DFT results

Crystal, Symmetry, System, Method, Remark, Result
Ru (ruthenium), P6₃/mmc, "free-standing 0.27 nm thick (11-20) film, 2 atomic layers thick, [0001] transport direction, T = 300 K", PBEsol + non-self-consistent spin-orbit coupling on rescaled r²SCAN geometries, not checked against measurements; functionals differ widely on its moments, G_ball/W (ΔE_F = -0.2 eV) 3.60 G₀/nm; G_ball/W (ΔE_F = -0.1 eV) 3.72 G₀/nm; G_ball/W (ΔE_F = +0.1 eV) 3.53 G₀/nm; G_ball/W (ΔE_F = +0.2 eV) 3.15 G₀/nm
H/Si(100)-(2×1) at one H per dimer atom, -, "reaction Ru(tmm)(CO)3 → Ru(tmm)(CO)2* + CO (Ru(tmm)(CO)3 = tricarbonyl(trimethylenemethane)ruthenium), 1.18 nm² slab cell, gas phase at 10 Pa", transition-state theory on r²SCAN+rVV10, this method missed its lab check on sticking probabilities; with estimated vibrations, Arrhenius activation energy for reaction from the adsorbed state (250 °C) 1.72 eV; log10 of the pre-exponential factor for the reaction from the adsorbed state in s⁻¹ at 250 °C 13.8; base-10 logarithm of the unimolecular rate constant from the adsorbed state in s⁻¹ at 250 °C -2.8; log10(k_−1/s⁻¹) for the reverse step at 250 °C 3.2; log10 of the reaction probability at 250 °C -17.0
otherwise clean (10-10) surface of β-Si₃N₄ at an adsorbed HCl coverage of 4.5 nm⁻², -, "reaction HCl(g) → HCl(surface, split or whole), in-plane supercell area: 1.32 nm2", rev-vdW-DF2//r²SCAN+rVV10, "not checked against measurements; a rebuilt layer, which a real surface needn't reach", "avg. reaction energy, zero to current coverage -3.60 eV; coverage-averaged reaction energy, 3.0 nm⁻² → this coverage -2.79 eV"
a-InGaZnO₄, -, "In atom (with a share of the trapped electrons; neighbours O at 2.10, 2.21, 2.34 and 2.41 Å; nearest metal In at 2.98 Å; 2.09 Å from the defect) at an O vacancy holding one H (charge -1; as H on metal; the missing O was bonded to 2 Ga and 1 Zn; nearest metals In at 2.0 Å, In at 2.1 Å, In at 2.4 Å, Ga at 2.8 Å and Ga at 3.5 Å)", HSE06 on r²SCAN geometries, "such values missed their lab check, which had only other elements; a learned potential made the glass; it may ionize in a larger cell; metals trap two of the electrons, and in HSE06 such forms are almost never as stable as charge +1; the sign means little, as η is near 1", ¹¹⁵In quadrupole coupling C_Q (eQV_zz/h) 415 MHz; quadrupolar asymmetry parameter η_Q 0.95
MoBr2 adsorbed on Si-terminated tetragonal MoSi2(112), -, -, rev-vdW-DF2, -, "shortest Mo-Si distance (adsorbate Mo, surface Si) 2.48 Å; nearest-neighbor distance from adsorbate Mo to surface Mo 3.22 Å; shortest Br-Si distance (adsorbate Br, surface Si) 2.45 Å; molybdenum–bromine bond length in the adsorbate 2.71 Å"
clean (111) surface of copper, -, "surface Cu atom (bonded to 9 Cu, and to Hf of the adsorbate; 0.1 Å below the adsorbate-free surface's top heavy atom; one of 2 alike) beside intact adsorbed Hf(OMe)4, at a coverage of 1.14/nm²", RPBE ΔSCF on r²SCAN+rVV10 geometries, "its lab check passed, but had no case like this", Cu 2p3/2 XPS peak position on a Fermi-referenced binding-energy scale calibrated with one measured line 932.70 eV; Cu 2p3/2 relative binding energy (substrate line set to zero) -0.11 eV
"bare Pt(111) following bromine adsorption, 3.7 × 10¹⁴ cm⁻² Br added", -, "removal of one surface atom as Pt(g), in-plane supercell area: 0.80 nm2", RPBE//r²SCAN+rVV10, not checked against measurements; an upper bound, "removal energy at the easiest site found, with any ligands taken from the surface 4.86 eV"
polar orthorhombic (Pca21) HfO2 with Gd on 6.25% of the cation sites and compensating vacancies on 1.56% of the O sites, -, "(001) film at -3% biaxial strain, one quasi-random Hf30Gd2O63 cell, single domain, axis 1 the long one and 3 along the polarization as counted from fluorite", r²SCAN, not checked against measurements, elastic constant C11 460 GPa; elastic constant C22 398 GPa; elastic constant C33 435 GPa; elastic constant C23 157 GPa; elastic constant C13 148 GPa; elastic constant C12 210 GPa
zinc blende boron phosphide, -, "Cl substitutional on P, defects of charge +2, ignoring scattering from mobile carriers", r²SCAN + T-matrix and Boltzmann transport, this method missed its lab check on dopants that give free carriers, "lattice contribution to the thermal conductivity at 300 K with 1 × 10¹⁷ defects per cm³ 468 W/(m·K); phonon thermal conductivity at 300 K and a defect density of 1 × 10¹⁸ cm⁻³ 442 W/(m·K); lattice thermal conductivity κ_l (300 K, 1e19 defects/cm³) 345 W/(m·K); phononic thermal conductivity at 300 K with 1 × 10²⁰ defects per cubic centimeter 171 W/(m·K); lattice thermal conductivity κ_L (300 K, 1e21 defects/cm³) 60.6 W/(m·K)"
interstitial O near the interface of amorphous SiO2 on amorphous InGaZnO4, -, "6.2 Å into the amorphous InGaZnO4 from interface 2, bonded to 1 In + 1 O + 1 Zn at charge +2, bonded to 2 Ga + 1 In + 1 Zn at charge -2", TASK, one site in one model; the defect moves or rebonds away from this site; the same calculation in HSE06 missed its lab check, U_eff = E(q+1) + E(q−1) − 2E(q) at q = 0 0.87 eV
amorphous In-Ga-Zn oxide (In:Ga:Zn = 1:3:6), -, "H atom (of a hydroxyl; nearest O at 0.981 and 1.87 Å; its O has Ga at 1.89 Å (which has 4 O), Zn at 1.99 Å (4 O), Zn at 2.12 Å (5 O)) at interstitial H (charge -1; as a hydroxyl; nearest metals Ga at 2.3 Å, Zn at 2.4 Å, Zn at 2.5 Å, Zn at 2.6 Å and Zn at 2.6 Å)", r²SCAN, "such values missed their lab check, which had only other elements; a learned potential made the glass; metals trap two of the electrons, and in HSE06 such forms are almost never as stable as charge +1; includes a lasting rearrangement of the glass", ²H quadrupole coupling C_Q (eQV_zz/h) 0.244 MHz; quadrupolar asymmetry parameter η_Q 0.08
dissociation step *Hf(NH₂)Cl₂ → *HfCl₂ + *NH₂ on the (100) facet of HfN terminated by both Hf and N, -, -, harmonic transition-state theory on rev-vdW-DF2, this method missed its lab check on barriers, log₁₀ of the forward rate constant k_f (s⁻¹) at 200 °C 3.1; log₁₀ of the forward rate constant k_f (s⁻¹) at 300 °C 4.8; log₁₀ of the forward rate constant k_f (s⁻¹) at 400 °C 6.0
Sr-site-substituted SrTiO₃ in the perovskite structure (4 Ba per 8 f.u.), -, "one quasi-random cell, (001) film clamped to the lattice of SrMoO3, space group Cc", r²SCAN+rVV10, not checked against measurements; for one orientation of the dopants, O contribution to the valence band maximum 0.99; proportion of the conduction band edge derived from titanium states 0.92; proportion of the conduction band edge derived from oxygen states 0.06
α-cristobalite SiO2(101) with 4.9 single silanols per nm², -, "reaction O-Hf(NEtMe)3* + Me2NNH2 → O-Hf(NEtMe)2(NHNMe2)* + HNEtMe (co-reactant's ligand exchange; following O-H* + Hf(NEtMe)4 → O-Hf(NEtMe)3* + HNEtMe; the grafted Hf is bonded to one O and one OH of the surface), 1.63 nm² cell", rev-vdW-DF2//r²SCAN+rVV10, r2SCAN+rVV10 missed its lab check on barriers; a higher saddle may lie on the way; a lower path may exist, activation energy from the adsorbed state 1.35 eV; energy of the transition state above the separated reactants 0.36 eV; reverse barrier height with respect to the products in their adsorbed state 0.53 eV
2×1 reconstruction of the Si₀.₅Ge₀.₅ (100) surface terminated with one hydrogen per dimerized atom, -, "reaction Ge-H* + SiH2Cl2 → Ge-SiH2Cl* + HCl, 1.22 nm² slab cell, gas phase at 10 Pa", transition-state theory on rev-vdW-DF2//r²SCAN+rVV10, this method missed its lab check on sticking probabilities; one random arrangement of the alloy; with estimated vibrations, base-10 logarithm of the unimolecular rate constant from the adsorbed state in s⁻¹ at 250 °C -2.3
O-site vacancy at the (010)-plane 180° domain wall in Pca2₁ orthorhombic HfO₂, -, "same tetragonal distortion in both domains, no polar-layer offset, q = +2, defect at nonpolar parent coordinates (0.25, 0.25, 0.25), 4-coordinate O site, 53 Å² of DW per defect", HSE06 on r²SCAN+rVV10 geometries, "not checked against measurements; uncorrected for its images' field, which can attract the wall", absolute value of the defect energy difference between the two domains 0.002 eV